Simulation summary

Zr interstitial at the vacancy-type Frank partial in cubic silicon [Fd3̄m] (Burgers vector 1/3⟨111⟩, line along ⟨110⟩, fault plane (111), core structure: 5/7 ring, with every atom fourfold, one defect per 15.4 Å of line) was studied in r2SCAN (remark: this method missed its lab check), where its binding energy to the dislocation (positive if they attract, Fermi level 0.15 eV above the valence band) equals 1.59 eV and its binding energy to the dislocation (positive if they attract, Fermi level 0.54 eV above the valence band) equals 1.96 eV.